{"formula": "Cu in place of one Al atom in the top plane of the Al-terminated NiAl(100) surface", "xc": "r²SCAN+rVV10 on rescaled rev-vdW-DF2 geometries", "remark": "the same calculation in rev-vdW-DF2 missed its lab check on pure metals; the clean slab may be magnetic", "ΔE_sub (Cu from Cu(s), Al to Al(s)) [eV]": 0.29}
{"formula": "Sn_Ru defect 2.1 Å beneath the Al/Ru-terminated (110) surface of RuAl", "xc": "rev-vdW-DF2", "remark": "this method missed its lab check on pure metals", "E_f(Sn_Ru) with μ_Sn from solid α-Sn and μ_Ru from solid Ru [eV]": 0.79, "energy of segregation from the corresponding site 4.2 Å deep to this site (negative if favorable) [eV]": -0.60}